First-principles data

A neutral v_Sr center in SrPd2Bi2 in P-1 (30-atom cell) was studied in HSE06, where its N(E) within ~0.4 eV of E_F equals 0.403 states/eV per atom.

In substituting for Sn (site 1 of 3) in AuSn4Sb3 in Pmn21 (1 in 16) was studied in HSE06, where its N(E) within ~0.4 eV of E_F equals 0.183 states/eV per atom.

A neutral v_Ba center in BaNi3Zn2 in P6/mmm (36-atom cell) was studied in r2SCAN, where its N(E) within ~0.4 eV of E_F equals 0.540 states/eV per atom.

A Cd_Al center (12-fold site) in YRhAl5 in P4/mmm (2.5% Cd) was studied in r2SCAN (remark: doubtful: the k-mesh, or the interpolation on it, may be too coarse), where its N(E) within ~0.4 eV of E_F equals 0.242 states/eV per atom.

Within HSEsol, a neutral v_Mo center in Zr2MoCu in Fm-3m (32-atom cell) is found to have a N(E) within ~0.4 eV of E_F of 0.633 states/eV per atom.

AsSb5 in Cm was studied in r²SCAN+D3(BJ), where its N(E) within ~0.4 eV of E_F equals 0.127 states/eV per atom.

Within MS-PBEl, a Cd_Tl center in Li2Tl in Cmcm (1 in 12) is found to have a N(E) within ~0.4 eV of E_F of 0.289 states/eV per atom.

K substituting for Ba in Ba2TiRuO6 in Cmmm (1 in 6) was studied in r²SCAN+D3(BJ), where its N(E) within ~0.4 eV of E_F equals 0.168 states/eV per atom, its spin polarization around the Fermi energy equals -70.55 %, its net spin magnetisation per cell equals 7 μB and its max. atomic spin moment m_s equals 1.400 μB.

A Sn_Al center (2-fold site) in BaMn2Al9 in P6/mmm (3.7% Sn) was studied in PBEsol, where its N(E) within ~0.4 eV of E_F equals 0.491 states/eV per atom, its spin polarization around the Fermi energy equals -27.35 %, its net spin magnetisation per cell equals 8.192 μB and its max. atomic spin moment m_s equals 1.343 μB.

Within EV93, HfMoN2 in P-6m2 is found to have a N(E) within ~0.4 eV of E_F of 0.421 states/eV per atom.

Within SG4, a neutral v_S center (site 7 of 7) in Ta2Mo2S7Te in P3m1 (36-atom cell) is found to have a N(E) within ~0.4 eV of E_F of 0.360 states/eV per atom.

A neutral Mn_Co center (next to 4 B, 7 Co and 4 Mn) in MnCo3B2 in Fmm2 (36-atom cell) was studied in SOGGA, where its N(E) within ~0.4 eV of E_F equals 0.874 states/eV per atom, its spin polarization around the Fermi energy equals -15.32 %, its net spin magnetisation per cell equals 30.1 μB and its max. atomic spin moment m_s equals 2.217 μB.

Within r²SCAN+rVV10, Mn4BrClI10 in Imm2 is found to have a N(E) within ~0.4 eV of E_F of 0.658 states/eV per atom, a spin polarization around the Fermi energy of 79.05 % and a max. atomic spin moment m_s of 4.061 μB.

Within r2SCAN, Mn substituting for Ni in YRh2NiB in P2/m (1 in 6) is found to have a N(E) within ~0.4 eV of E_F of 0.201 states/eV per atom, a spin polarization around the Fermi energy of -39.69 %, a net spin magnetisation per cell of 3.011 μB and a max. atomic spin moment m_s of 3.017 μB.

Within r2SCAN, a neutral v_Co center in CaCoNiGe2 in I-4m2 (25-atom cell) is found to have a N(E) within ~0.4 eV of E_F of 0.487 states/eV per atom, a spin polarization around the Fermi energy of 5.97 %, a net spin magnetisation per cell of 4.291 μB and a max. atomic spin moment m_s of 1.069 μB.

Within r2SCAN, Sc3Se2S2 in P-1 is found to have a N(E) within ~0.4 eV of E_F of 0.301 states/eV per atom.